Calculated properties

compound  symmetry  case  method  calculated maximum gap around the Fermi energy [eV]  calculated occupied-unoccupied gap [eV]
MgHg3Zn2S6  Cm  Sb substituting for Zn (site 1 of 2), 1 in 6  MS1  1.043  0.000